First-principles data

compound, symmetry, functional, result
FeCoCs₂S₄, Fddd, r2SCAN+rVV10, principal component of the electric field gradient at the cesium site -3.69 ×10²¹ V/m²; EFG asymmetry (Cs) 0.99; absolute value of eQV_zz/h at the cesium nucleus 0.306 MHz; highest ν_NQR(Cs) 0.059 MHz; principal component of the electric field gradient at the cobalt site 10.5 ×10²¹ V/m²; EFG asymmetry (Co) 0.45
PbHgCa, P6₃/mmc, DFT-r2SCAN, principal component of the electric field gradient at the calcium site 0.55 ×10²¹ V/m²; EFG asymmetry (Ca) 0.00; absolute value of eQV_zz/h at the calcium nucleus 0.540 MHz; highest ν_NQR(Ca) 0.116 MHz; principal component of the electric field gradient at the lead site -23.7 ×10²¹ V/m²; EFG asymmetry (Pb) 0.00
Ga₃IrCo₂Zr₃, P6̄2m, DFT-r2SCAN, principal component of the electric field gradient at the zirconium site 1.56 ×10²¹ V/m²; EFG asymmetry (Zr) 0.32; absolute value of eQV_zz/h at the zirconium nucleus 6.62 MHz; highest ν_NQR(Zr) 1.95 MHz; principal component of the electric field gradient at the cobalt site 9.06 ×10²¹ V/m²; EFG asymmetry (Co) 0.00
K4Ti4OBr12, C2/m, r2SCAN+U+rVV10, principal component of the electric field gradient at the oxygen site -2.70 ×10²¹ V/m²; EFG asymmetry (O) 0.06; absolute value of eQV_zz/h at the oxygen nucleus 1.67 MHz; highest ν_NQR(O) 0.500 MHz
CuSr₂S₃, Immm, DFT-r2SCAN, principal component of the electric field gradient at the strontium site -1.26 ×10²¹ V/m²; EFG asymmetry (Sr) 0.12; absolute value of eQV_zz/h at the strontium nucleus 9.30 MHz; highest ν_NQR(Sr) 1.55 MHz; principal component of the electric field gradient at the copper site -1.86 ×10²¹ V/m²; EFG asymmetry (Cu) 0.80
Zn₈AgCa₃, R3m, DFT-r2SCAN, principal component of the electric field gradient at the silver site 0.39 ×10²¹ V/m²; EFG asymmetry (Ag) 0.00
Rh₉WSc₂, P4/mmm, DFT-r2SCAN, principal component of the electric field gradient at the scandium site 0.46 ×10²¹ V/m²; EFG asymmetry (Sc) 0.00; absolute value of eQV_zz/h at the scandium nucleus 2.46 MHz; highest ν_NQR(Sc) 0.527 MHz; principal component of the electric field gradient at the tungsten site -2.71 ×10²¹ V/m²; EFG asymmetry (W) 0.00
Y6PdAg5, Cmmm, DFT-r2SCAN, principal component of the electric field gradient at the palladium site 0.71 ×10²¹ V/m²; EFG asymmetry (Pd) 0.01; absolute value of eQV_zz/h at the palladium nucleus 11.3 MHz; highest ν_NQR(Pd) 3.39 MHz